Relaxed structures from a DFT study of the etch step (*Ge)GeCl3 + H(g) → *Ge• + GeHCl3(g) (H• breaking the last Ge-Ge back bond; once the site has reacted with 2 Cl2) on Si0.5Ge0.5(100)-(2×1), with one Cl on each dimer atom

They can include metastable forms, forms that only their symmetry keeps from distorting, and reference structures, such as a clean host or a free molecule. Many lattices were held, and may come from another functional. Learned potentials proposed many of the starting structures, and made any amorphous part.

A slab (12 Cl, 28 Ge, 16 H and 28 Si atoms), relaxed in r2SCAN+rVV10 with the first 32 atoms held:
84
Lattice="11.0667 0 0 0 11.0667 0 0 0 27.5" pbc="T T F"
H 3.596 0.844 6.008
H 9.13 0.837 6.005
H 4.705 1.918 6.013
H 10.255 1.961 6.027
H 0.814 3.578 6.035
H 6.37 3.603 6.013
H 1.926 4.693 6.019
H 7.489 4.716 6.039
H 9.122 6.337 6.039
H 3.593 6.367 6
H 4.722 7.495 6.027
H 10.248 7.492 6.04
H 0.82 9.111 6.042
H 6.348 9.117 6.04
H 1.931 10.231 6.012
H 7.464 10.232 6.009
Ge 2.767 0 6.954
Ge 8.3 0 6.954
Si 0 2.767 6.954
Ge 5.533 2.767 6.954
Ge 2.767 5.533 6.954
Si 8.3 5.533 6.954
Si 0 8.3 6.954
Si 5.533 8.3 6.954
Si 1.383 1.383 8.337
Ge 6.917 1.383 8.337
Si 4.15 4.15 8.337
Ge 9.683 4.15 8.337
Si 1.383 6.917 8.337
Si 6.917 6.917 8.337
Ge 4.15 9.683 8.337
Ge 9.683 9.683 8.337
Si 5.552 0.001 9.712
Si 2.791 2.778 9.652
Si 0.046 5.527 9.687
Ge 5.533 5.518 9.729
Ge 2.739 8.284 9.737
Si 8.255 8.297 9.706
Ge 11.032 0.054 9.761
Ge 8.319 2.738 9.786
Si 1.457 4.154 11.003
Ge 9.629 6.851 11.034
Si 1.347 9.691 11.044
Ge 4.164 1.38 11.065
Si 6.896 4.106 11.096
Si 9.675 1.405 11.246
Ge 4.173 6.938 11.198
Ge 6.926 9.74 11.162
Si 2.729 11.029 12.338
Si 0.153 2.786 12.358
Si 8.195 5.471 12.421
Ge 10.987 8.338 12.389
Ge 5.593 2.752 12.564
Ge 2.747 5.492 12.57
Si 5.531 8.382 12.566
Ge 8.287 0.044 12.766
Si 1.412 1.32 13.723
Ge 9.912 4.286 13.674
Si 6.948 6.953 13.773
Si 4.014 9.726 13.803
Ge 1.3 6.977 13.868
Ge 4.188 4.11 13.997
Si 9.738 9.646 13.985
Ge 6.733 1.327 14.281
Si 0.481 10.672 15.039
Ge 3.14 2.206 15.131
Cl 9.726 2.562 15.099
Si 10.595 6.053 15.115
Ge 8.819 7.731 15.117
Ge 2.149 8.884 15.077
Si 4.737 0.335 15.22
Si 5.683 5.586 15.154
Cl 7.311 4.712 16.085
Cl 4.646 6.607 16.569
Ge 7.442 1.874 16.689
Cl 0.191 0.141 16.983
Cl 2.32 2.846 17.026
Cl 10.963 5.405 17
Cl 4.674 10.444 17.03
Cl 7.912 10.842 17
Cl 8.293 7.808 17.218
Cl 2.081 8.353 17.188
Cl 5.557 2.398 17.666
Cl 8.786 2.737 18.157

A slab (12 Cl, 28 Ge, 17 H and 28 Si atoms, net moment 1 μB), relaxed in r2SCAN+rVV10 with the first 32 atoms held:
85
Lattice="11.0667 0 0 0 11.0667 0 0 0 27.5" pbc="T T F"
H 3.596 0.844 6.008
H 9.13 0.837 6.005
H 4.705 1.918 6.013
H 10.255 1.961 6.027
H 0.814 3.578 6.035
H 6.37 3.603 6.013
H 1.926 4.693 6.019
H 7.489 4.716 6.039
H 9.122 6.337 6.039
H 3.593 6.367 6
H 4.722 7.495 6.027
H 10.248 7.492 6.04
H 0.82 9.111 6.042
H 6.348 9.117 6.04
H 1.931 10.231 6.012
H 7.464 10.232 6.009
Ge 2.767 0 6.954
Ge 8.3 0 6.954
Si 0 2.767 6.954
Ge 5.533 2.767 6.954
Ge 2.767 5.533 6.954
Si 8.3 5.533 6.954
Si 0 8.3 6.954
Si 5.533 8.3 6.954
Si 1.383 1.383 8.337
Ge 6.917 1.383 8.337
Si 4.15 4.15 8.337
Ge 9.683 4.15 8.337
Si 1.383 6.917 8.337
Si 6.917 6.917 8.337
Ge 4.15 9.683 8.337
Ge 9.683 9.683 8.337
Si 5.552 0.001 9.712
Si 2.791 2.778 9.652
Si 0.047 5.526 9.688
Ge 5.533 5.519 9.728
Ge 2.739 8.284 9.737
Si 8.256 8.297 9.705
Ge 11.033 0.053 9.762
Ge 8.319 2.738 9.787
Si 1.457 4.153 11.004
Ge 9.629 6.852 11.034
Si 1.347 9.691 11.044
Ge 4.164 1.379 11.065
Si 6.896 4.108 11.094
Si 9.676 1.404 11.246
Ge 4.174 6.937 11.198
Ge 6.925 9.737 11.162
Si 2.728 11.03 12.339
Si 0.154 2.784 12.359
Si 8.193 5.472 12.421
Ge 10.986 8.34 12.389
Ge 5.592 2.755 12.562
Ge 2.749 5.49 12.571
Si 5.531 8.38 12.567
Ge 8.287 0.04 12.763
Si 1.412 1.318 13.726
Ge 9.909 4.284 13.672
Si 6.943 6.95 13.778
Si 4.013 9.723 13.799
Ge 1.299 6.975 13.866
Ge 4.187 4.106 14.002
Si 9.736 9.644 13.988
Ge 6.73 1.323 14.27
Si 0.483 10.666 15.041
Ge 3.139 2.2 15.137
Cl 9.725 2.558 15.096
Si 10.593 6.05 15.111
Ge 8.816 7.727 15.116
Ge 2.152 8.877 15.075
Si 4.738 0.329 15.218
Si 5.688 5.574 15.164
Cl 7.334 4.701 16.068
Cl 4.666 6.573 16.603
Ge 7.443 1.87 16.672
Cl 0.201 0.132 16.987
Cl 2.32 2.841 17.032
Cl 10.961 5.401 16.996
Cl 4.698 10.435 17.027
Cl 7.931 10.832 16.95
Cl 8.293 7.802 17.218
Cl 2.104 8.343 17.185
Cl 5.552 2.408 17.639
Cl 8.782 2.71 18.156
H 6.744 0.427 19.666

A slab (12 Cl, 28 Ge, 17 H and 28 Si atoms, net moment 1 μB), relaxed in r2SCAN+rVV10 with the first 32 atoms held:
85
Lattice="11.0667 0 0 0 11.0667 0 0 0 27.5" pbc="T T F"
H 3.596 0.844 6.008
H 9.13 0.837 6.005
H 4.705 1.918 6.013
H 10.255 1.961 6.027
H 0.814 3.578 6.035
H 6.37 3.603 6.013
H 1.926 4.693 6.019
H 7.489 4.716 6.039
H 9.122 6.337 6.039
H 3.593 6.367 6
H 4.722 7.495 6.027
H 10.248 7.492 6.04
H 0.82 9.111 6.042
H 6.348 9.117 6.04
H 1.931 10.231 6.012
H 7.464 10.232 6.009
Ge 2.767 0 6.954
Ge 8.3 0 6.954
Si 0 2.767 6.954
Ge 5.533 2.767 6.954
Ge 2.767 5.533 6.954
Si 8.3 5.533 6.954
Si 0 8.3 6.954
Si 5.533 8.3 6.954
Si 1.383 1.383 8.337
Ge 6.917 1.383 8.337
Si 4.15 4.15 8.337
Ge 9.683 4.15 8.337
Si 1.383 6.917 8.337
Si 6.917 6.917 8.337
Ge 4.15 9.683 8.337
Ge 9.683 9.683 8.337
Si 2.749 2.799 9.651
Si 0.038 5.523 9.692
Ge 5.527 5.544 9.725
Ge 2.749 8.287 9.742
Si 8.266 8.271 9.701
Si 5.543 11.055 9.712
Ge 0.002 0.044 9.764
Ge 8.332 2.743 9.782
Ge 4.12 1.386 11.015
Si 1.408 4.158 11.05
Si 6.913 4.148 11.058
Ge 9.644 6.844 11.059
Si 1.394 9.7 11.08
Ge 6.899 9.665 11.138
Si 9.717 1.409 11.22
Ge 4.161 6.943 11.227
Ge 5.547 2.791 12.418
Ge 11.041 8.321 12.399
Si 2.77 11.052 12.401
Si 0.125 2.79 12.46
Si 8.214 5.458 12.453
Ge 8.304 0.004 12.6
Ge 2.702 5.519 12.59
Si 5.533 8.342 12.643
Si 1.433 1.333 13.802
Ge 9.844 4.252 13.81
Ge 6.828 1.409 13.938
Ge 4.173 4.118 13.925
Si 6.951 6.87 13.854
Si 9.732 9.651 13.888
Si 4.102 9.795 13.905
Ge 1.319 7.017 13.98
Si 0.403 10.694 15.044
Ge 3.252 2.202 15.127
Ge 8.798 7.796 15.108
Ge 2.182 9 15.147
Si 5.013 0.484 15.163
Si 5.622 5.497 15.213
Si 10.566 6.083 15.19
Cl 9.316 2.658 15.267
Cl 6.78 4.307 16.405
Cl 4.5 6.689 16.433
Cl 10.935 0.131 16.956
Cl 2.649 2.728 17.144
Cl 10.939 5.5 17.107
Cl 8.183 8.269 17.135
Cl 5.493 11.042 17.086
Cl 2.381 8.805 17.307
Cl 8.495 2.017 18.735
Cl 5.33 2.993 19.675
Cl 7.941 5.25 19.795
Ge 7.397 3.219 20.109
H 7.699 2.8 21.534

A slab (12 Cl, 28 Ge, 17 H and 28 Si atoms, net moment 1 μB), relaxed in r2SCAN+rVV10 with the first 32 atoms held:
85
Lattice="11.0667 0 0 0 11.0667 0 0 0 27.5" pbc="T T F"
H 3.596 0.844 6.008
H 9.13 0.837 6.005
H 4.705 1.918 6.013
H 10.255 1.961 6.027
H 0.814 3.578 6.035
H 6.37 3.603 6.013
H 1.926 4.693 6.019
H 7.489 4.716 6.039
H 9.122 6.337 6.039
H 3.593 6.367 6
H 4.722 7.495 6.027
H 10.248 7.492 6.04
H 0.82 9.111 6.042
H 6.348 9.117 6.04
H 1.931 10.231 6.012
H 7.464 10.232 6.009
Ge 2.767 0 6.954
Ge 8.3 0 6.954
Si 0 2.767 6.954
Ge 5.533 2.767 6.954
Ge 2.767 5.533 6.954
Si 8.3 5.533 6.954
Si 0 8.3 6.954
Si 5.533 8.3 6.954
Si 1.383 1.383 8.337
Ge 6.917 1.383 8.337
Si 4.15 4.15 8.337
Ge 9.683 4.15 8.337
Si 1.383 6.917 8.337
Si 6.917 6.917 8.337
Ge 4.15 9.683 8.337
Ge 9.683 9.683 8.337
Si 5.551 0.001 9.712
Si 2.792 2.778 9.652
Si 0.046 5.527 9.687
Ge 5.535 5.517 9.729
Ge 2.74 8.283 9.737
Si 8.255 8.297 9.706
Ge 11.032 0.054 9.762
Ge 8.319 2.738 9.787
Si 1.456 4.154 11.003
Ge 9.628 6.851 11.034
Si 1.347 9.691 11.043
Ge 4.164 1.38 11.067
Si 6.896 4.105 11.098
Si 9.674 1.404 11.247
Ge 4.175 6.937 11.198
Ge 6.924 9.738 11.163
Si 2.729 11.029 12.339
Si 0.153 2.785 12.358
Si 8.195 5.471 12.422
Ge 10.985 8.339 12.388
Ge 5.593 2.752 12.568
Ge 2.747 5.492 12.569
Si 5.532 8.38 12.568
Ge 8.285 0.042 12.766
Si 1.411 1.319 13.724
Ge 9.911 4.283 13.674
Si 6.948 6.95 13.777
Si 4.014 9.723 13.803
Ge 1.299 6.976 13.864
Ge 4.187 4.111 13.999
Si 9.736 9.644 13.986
Ge 6.732 1.325 14.285
Si 0.481 10.67 15.039
Ge 3.138 2.205 15.133
Cl 9.72 2.56 15.097
Si 10.596 6.049 15.112
Ge 8.82 7.728 15.119
Ge 2.147 8.88 15.074
Si 4.733 0.333 15.221
Si 5.684 5.583 15.161
Cl 7.31 4.704 16.091
Cl 4.648 6.606 16.577
Ge 7.437 1.861 16.698
Cl 0.191 0.136 16.984
Cl 2.322 2.842 17.03
Cl 10.97 5.398 16.995
Cl 4.67 10.44 17.031
Cl 7.912 10.824 16.982
Cl 8.297 7.797 17.222
Cl 2.076 8.345 17.184
Cl 5.557 2.388 17.68
Cl 8.792 2.71 18.161
H 6.459 11.019 19.634

A slab (9 Cl, 27 Ge, 16 H and 28 Si atoms, net moment 1 μB), relaxed in r2SCAN+rVV10 with the first 32 atoms held:
80
Lattice="11.0667 0 0 0 11.0667 0 0 0 27.5" pbc="T T F"
H 3.596 0.844 6.008
H 9.13 0.837 6.005
H 4.705 1.918 6.013
H 10.255 1.961 6.027
H 0.814 3.578 6.035
H 6.37 3.603 6.013
H 1.926 4.693 6.019
H 7.489 4.716 6.039
H 9.122 6.337 6.039
H 3.593 6.367 6
H 4.722 7.495 6.027
H 10.248 7.492 6.04
H 0.82 9.111 6.042
H 6.348 9.117 6.04
H 1.931 10.231 6.012
H 7.464 10.232 6.009
Ge 2.767 0 6.954
Ge 8.3 0 6.954
Si 0 2.767 6.954
Ge 5.533 2.767 6.954
Ge 2.767 5.533 6.954
Si 8.3 5.533 6.954
Si 0 8.3 6.954
Si 5.533 8.3 6.954
Si 1.383 1.383 8.337
Ge 6.917 1.383 8.337
Si 4.15 4.15 8.337
Ge 9.683 4.15 8.337
Si 1.383 6.917 8.337
Si 6.917 6.917 8.337
Ge 4.15 9.683 8.337
Ge 9.683 9.683 8.337
Si 2.75 2.8 9.684
Si 0.047 5.517 9.701
Ge 5.526 5.536 9.724
Ge 2.748 8.284 9.743
Si 8.262 8.28 9.666
Si 5.533 11.065 9.708
Ge 0.001 0.043 9.762
Ge 8.331 2.742 9.782
Ge 9.657 6.893 11.008
Ge 4.162 1.409 11.061
Si 1.37 4.128 11.105
Si 6.949 4.18 11.06
Ge 6.865 9.625 11.09
Si 1.399 9.706 11.078
Si 9.706 1.396 11.22
Ge 4.14 6.914 11.226
Si 2.762 0.002 12.398
Si 8.26 5.532 12.4
Ge 11.06 8.308 12.396
Si 0.03 2.793 12.539
Ge 5.626 2.828 12.47
Ge 8.309 10.972 12.517
Ge 2.704 5.482 12.621
Si 5.503 8.329 12.623
Si 1.409 1.331 13.805
Ge 9.657 4.231 13.835
Si 6.953 6.89 13.815
Ge 6.815 1.217 13.901
Si 9.734 9.625 13.88
Si 4.037 9.743 13.884
Ge 4.214 4.106 13.979
Ge 1.266 6.949 13.995
Si 0.386 10.69 15.044
Ge 3.244 2.176 15.134
Ge 8.788 7.783 15.099
Ge 2.122 8.953 15.142
Si 4.951 0.399 15.167
Si 5.656 5.546 15.227
Si 10.489 6.008 15.182
Cl 8.321 1.828 15.398
Cl 4.48 6.78 16.356
Cl 6.852 4.527 16.534
Cl 10.963 0.192 16.947
Cl 10.932 5.495 17.111
Cl 8.163 8.319 17.106
Cl 5.486 10.986 17.075
Cl 2.702 2.7 17.166
Cl 2.36 8.823 17.304

A slab (9 Cl, 27 Ge, 16 H and 28 Si atoms, net moment 1 μB), relaxed in r2SCAN+rVV10 with the first 32 atoms held:
80
Lattice="11.0667 0 0 0 11.0667 0 0 0 27.5" pbc="T T F"
H 3.596 0.844 6.008
H 9.13 0.837 6.005
H 4.705 1.918 6.013
H 10.255 1.961 6.027
H 0.814 3.578 6.035
H 6.37 3.603 6.013
H 1.926 4.693 6.019
H 7.489 4.716 6.039
H 9.122 6.337 6.039
H 3.593 6.367 6
H 4.722 7.495 6.027
H 10.248 7.492 6.04
H 0.82 9.111 6.042
H 6.348 9.117 6.04
H 1.931 10.231 6.012
H 7.464 10.232 6.009
Ge 2.767 0 6.954
Ge 8.3 0 6.954
Si 0 2.767 6.954
Ge 5.533 2.767 6.954
Ge 2.767 5.533 6.954
Si 8.3 5.533 6.954
Si 0 8.3 6.954
Si 5.533 8.3 6.954
Si 1.383 1.383 8.337
Ge 6.917 1.383 8.337
Si 4.15 4.15 8.337
Ge 9.683 4.15 8.337
Si 1.383 6.917 8.337
Si 6.917 6.917 8.337
Ge 4.15 9.683 8.337
Ge 9.683 9.683 8.337
Si 2.749 2.796 9.65
Si 0.04 5.522 9.693
Ge 5.53 5.542 9.725
Ge 2.751 8.285 9.743
Si 8.264 8.271 9.7
Si 5.544 11.053 9.713
Ge 0.002 0.044 9.764
Ge 8.333 2.741 9.782
Ge 4.121 1.386 11.013
Si 6.916 4.145 11.06
Si 1.411 4.155 11.052
Ge 9.644 6.844 11.056
Si 1.397 9.702 11.077
Ge 6.902 9.664 11.139
Si 9.718 1.407 11.223
Ge 4.164 6.94 11.227
Ge 5.552 2.784 12.417
Ge 11.042 8.322 12.392
Si 2.774 11.052 12.4
Si 0.127 2.789 12.464
Si 8.221 5.454 12.453
Ge 8.303 0.003 12.602
Ge 2.71 5.514 12.592
Si 5.536 8.34 12.644
Si 1.439 1.334 13.804
Ge 9.848 4.251 13.817
Ge 6.832 1.408 13.941
Ge 4.186 4.113 13.928
Si 6.96 6.867 13.853
Si 9.737 9.653 13.883
Si 4.101 9.79 13.903
Ge 1.321 7.017 13.969
Si 0.405 10.697 15.045
Ge 3.262 2.198 15.13
Ge 8.807 7.797 15.103
Ge 2.178 8.997 15.141
Si 5.016 0.475 15.158
Si 5.629 5.502 15.218
Si 10.576 6.086 15.186
Cl 9.311 2.672 15.287
Cl 4.481 6.72 16.39
Cl 6.767 4.357 16.474
Cl 10.935 0.137 16.953
Cl 10.979 5.51 17.099
Cl 8.188 8.274 17.125
Cl 5.5 11.024 17.078
Cl 2.681 2.731 17.15
Cl 2.365 8.801 17.301
